When an O atom (bonded to 3 In and 1 Zn at 1.96 to 2.25 Å) in low-density a-InGaZnO₄ model with ρ = 5.53 g·cm⁻³ (defect-free, quenched sample 7) is calculated with r²SCAN (remark: such values missed their lab check; a learned potential made the glass), the C_Q(¹⁷O) is 1.54 MHz and the asymmetry ηQ of the quadrupole coupling tensor is 0.88.
We ran RPBE//r2SCAN+rVV10 on the etch step *MoCl2 + *Cl → MoCl3(g) (the Mo is an adatom, and takes Cl from the terrace) on Mo(110) with 5.4×10¹⁴ Cl/cm² on its terrace (1.12 nm² cell) (remark: not checked against measurements; a structure isn't fully relaxed) and found that its ΔE_rxn before desorption of the products is 0.49 eV.
When interstitial H next to interstitial H in α-Al2O3 [R-3c] (charge +1, spin 1/2, about C1 symmetry, nucleus: O with 1 H at 1.06 Å and 4 Al at 1.91 to 2.15 Å, 2.14 Å from the atom with the most spin) is calculated with r2SCAN on HSE06 geometries (remark: this charge is never the stable one; in a test radical the isotropic part was over 25% off the all-electron value), the ¹⁷O isotropic hyperfine coupling constant is -52.4 MHz and the axial component of the ¹⁷O hyperfine tensor, (A∥ − A_iso)/2 is -18.6 MHz.
When the reaction Mg(C2H5)* + Cl* + C2H6(g) → Mg(C2H5)2* + HCl(g) at a top Mg atom (originally bonded to 5 Cl) on (101̄4) surface of MgCl₂ (1.56 nm² cell) is calculated with rev-vdW-DF2//r2SCAN+rVV10 (remark: not checked against measurements), the ligand-uptake reaction energy is 2.84 eV.
When phosphorus at the hafnium position in zircon-type hafnium silicate is calculated with r²SCAN, the Bader charge of the P atom in charge state +1 is 3.74 e, the Bader charge of the P atom in charge state -1 is 2.26 e, the Bader charge of the P atom in charge state -2 is 1.43 e and the Bader charge of the P atom in charge state -3 is 0.85 e.
When a boron-on-nitrogen antisite next to a hydrogen interstitial defect in h-boron nitride [No. 194] (at the measured lattice, charge -1, Cs symmetry, atom: the defect's H, with 2 B as neighbours) is calculated with r²SCAN, the single-atom spring constant k_max along the stiffest direction with all other atoms clamped is 21.8 eV/Å², the on-site force constant along the intermediate principal axis (all other atoms fixed) is 2.95 eV/Å², the minimum principal value of the onsite force-constant tensor Φii (all other atoms clamped) is 2.11 eV/Å² and the H − D isotopic difference in harmonic zero-point vibrational energy (ZPVE) is 72 meV.
When carbon at the oxygen position next to carbon at the oxygen position in ordered Hf₀.₅Zr₀.₅O₂ [No. 7] (polar orthorhombic phase, Hf and Zr in alternate (001) planes, charge -2, at a 4-fold site of O and a 3-fold site of O, C1 symmetry, local vibrational mode: the 2nd highest of 2, an asymmetric Hf-C-Zr stretch) is calculated with r²SCAN (remark: its lab check passed, but had no case like this; may lie within the host's longitudinal optical band), the harmonic isotopic shift on replacing a nearby ¹⁶O with ¹⁸O is -2.3 cm^-1.
We ran binary-encounter-Bethe (BEB) theory on Hartree-Fock orbitals with an ωB97M-V threshold on gaseous CF2I (name: difluoroiodomethyl radical) (remark: not checked against measurements) and found that its total electron-impact ionization cross section at the peak is 7.92 Å² and its position of the maximum in the electron ionisation cross-section is 78 eV.
When the decomposition of surface-bound CH₃F to surface-bound CH₃ and fluorine adatom on Rh(211) is calculated with harmonic transition-state theory on rev-vdW-DF2 (remark: this method missed its lab check on barriers), the log10 of the forward rate constant in s⁻¹ at 200 °C is 2.4, the log10 of the forward rate constant in s⁻¹ at 300 °C is 3.9, the log10 of the forward rate constant in s⁻¹ at 400 °C is 5.1, the common logarithm of the rate constant of the back reaction in s⁻¹ per site, at 300 °C and unit coverages is -5.7 and the log₁₀ of the surface reaction probability per collision from the gas phase at 300 °C is -7.7.
When gaseous TiHBr3 is calculated with PBE0-D3(BJ), the coordination bond length Ti-H, central atom to ligand is 1.659 Å, the coordination bond length Ti-Br, central atom to ligand is 2.309 Å, the intrinsic atomic orbital charge on the central Ti is 1.06 e and the Bader partial charge on the Ti centre is 1.88 e.
We ran r²SCAN on manganese on the gallium sublattice at the As-core 30° Shockley partial dislocation in gallium arsenide [No. 216] (Burgers vector 1/6⟨112⟩, line along ⟨110⟩, glide plane (111), core structure: glide set, with its core atoms paired along the line, one defect per 16.0 Å of line) (remark: this method missed its lab check in Si; includes the potential of a charged line, which depends on the cell) and found that its defect–dislocation binding energy at EF = EV + 0.1 eV, positive for attraction is 0.65 eV and its defect–dislocation binding energy at EF = EV + 0.65 eV, positive for attraction is 0.52 eV.
We ran rev-vdW-DF2 on CO adsorbed on Si-terminated CoSi2(111) and found that its ΔE_ZPE,ads is 0.08 eV, its net Bader charge of the adsorbate is -0.30 e, its ΔΦ_ads at an area of 1.12 nm² per adsorbate is 0.10 eV and its highest adsorbate normal-mode frequency (harmonic approximation) is 1951 cm^-1.
When rutile-type TiO₂ with 2 substitutional Al on the Ti sublattice and 1 vacancy on the O sublattice per 16-formula-unit cell (lowest arrangement found, (110) film clamped to the lattice of SnO2, space group P1, the ideal rutile cell's axes a ≤ b, single domain at 0 K and fixed strain) is calculated with r2SCAN+rVV10 with PBEsol's Born charges and ε∞ (remark: this method missed its lab check; the rutile cell can't hold a distortion that may lower it; for one orientation of the dopants; the cell is polar, so this may be a frozen ferroelectric's response; r2SCAN+rVV10 missed a lab check of how strain shifts anatase's soft mode; undoped rutile TiO2 comes out much too soft), the out-of-plane polarization change ΔP⊥ under a field of 1 MV/cm applied in the softer sense is 3.26 μC cm⁻² and the electrostatic energy density stored at 1 MV/cm in the dielectrically softer direction along the film normal is 1.63 J/cm³.
We ran HSE on CsCl-type RhIn [No. 221] (r2SCAN structure) (remark: the lattice has imaginary phonons at 295 K in one or more functionals) and found that its average Fermi velocity is 8.96 ×10⁵ m/s.
When C on N's site in rock-salt ZrN [Fm-3m] is calculated with GGA-PBEsol (remark: not checked against measurements), the principal value of the isotropic elastic dipole tensor, P (positive = expansive) is 3.3 eV.
We ran CCSD(T)//ωB97X-D3(BJ) on F atom loss on electron ionization of gaseous RuH₂F leaving a rearranged RuH₂⁺ cation and 2 free electrons (remark: not checked against measurements; a species has a lower, rearranged form) and found that its thermochemical threshold at 0 K is 11.58 eV.
We ran r2SCAN+rVV10 on H2 adsorbed on a full inhibitor layer of trichloro(propyl)silane (bound by Si(nPr)Cl3 + H* → SiC3H7Cl2* + HCl; 2.6 per nm²) on a-Si₃N₄ with 4.3 NH₂/nm² and 4.3 NH/nm² (1.16 nm² cell) (remark: this method missed its lab check on layers' densities and losses; one patch of a glass that a learned potential made; the slab has a lower form) and found that its energy change on adsorption of the intact molecule (negative if bound) is -0.05 eV.
We ran PBEsol ΔSCF on r2SCAN+rVV10 geometries on a Cl atom (bonded to Hf) of intact adsorbed HfCl4 on bare W(110) (coverage 0.88 per nm²) (remark: not checked against measurements; a charge-transfer final state, so the main line may lie higher) and found that its BE(Cl 2p3/2) + Φ(adsorbate-free surface) − BE(Cl 2p3/2, Cl bonded to Hf in HfCl₄ gas) is -2.93 eV.
We ran ωB97X-D3(BJ) on the product-side complex on the gas-phase silylation pathway from AlCl₃ + SiH₄ to Al(SiH₃)Cl₂ + HCl (singlet) and found that its S_rel (298 K, 1 bar, separated reactants as zero) is -92.8 J/(mol K) and its net charge of the first reactant fragment from Hirshfeld population analysis is -0.06 e.
When the reaction Ru(cyclo[C(C(CH3)2)CHCHC(CH3)CHCH])(chd)* → Ru(chd)* + cyclo[C(C(CH3)2)CHCHC(CH3)CHCH]* on Ru(10-11) (chd: 1,3-cyclohexadiene) is calculated with r2SCAN+rVV10//rev-vdW-DF2 (remark: the same calculation in rev-vdW-DF2 missed its lab check; close to its periodic image, so may depend on the cell's size), the activation energy from the adsorbed reactant is 0.83 eV.
We ran DFT-LDA on tetragonal (P42/nmc) ZrO2 with Y on 12.5% of the cation sites and compensating vacancies on 3.12% of the O sites, with the dopants filling adjacent cation planes in turn, normal to the polar phase's a axis (stress-free, Zr28Y4O62 cell) and found that its smallest of the three pseudocubic lattice parameters is 5.077 Å, its intermediate pseudocubic lattice parameter is 5.078 Å and its length of the longest pseudocubic cell edge is 5.088 Å.
When the gas-phase dissociation ZrEtCl → ZrCl + C2H5 is calculated with CCSD(T)//ωB97X-D3(BJ) (remark: not checked against measurements; a ground state's spin is unsure), the bond dissociation energy at 0 K is 3.08 eV.
When gaseous RhCp(CO) (name: carbonyl(cyclopentadienyl)rhodium) is calculated with PBE0-D3(BJ)//ωB97X-D3(BJ) (remark: not checked against measurements; a ground state's spin is unsure), the vertical ionisation energy (VIE) is 6.93 eV, the first adiabatic ionization energy is 6.76 eV, the E(neutral) − E(anion) with both at the neutral equilibrium geometry is 1.15 eV and the adiabatic electron affinity (EA_a) is 1.51 eV.
When cyclo[CH₂CH₂CH₂CHCHCH] on Si-terminated tetragonal WSi₂(112) is calculated with r2SCAN+rVV10//rev-vdW-DF2 (remark: the same calculation in rev-vdW-DF2 missed its lab check), the formation energy w.r.t. CH₄(g) + H₂(g) is 4.95 eV.